Simulation summary

Ga4Al2BP7 [R3m] | r²SCAN | minimum optical phonon frequency ω_min at the Γ point (imaginary modes negative) 51.39 cm^-1 | directionally averaged lattice thermal conductivity κ_L at 300 K 15.57 W/m·K | lattice contribution to the thermal conductivity normal to the c axis at 300 K 16.73 W/m·K | lattice thermal conductivity (κ_xx + κ_yy + κ_zz)/3 at 300 K with one isotope per element 15.81 W/m·K
orthorhombic Mn₃HgS₃Te [Pmm2] | r²SCAN (remark: not the ground state) | minimum optical phonon frequency ω_min at the Γ point (imaginary modes negative) 19.52 cm^-1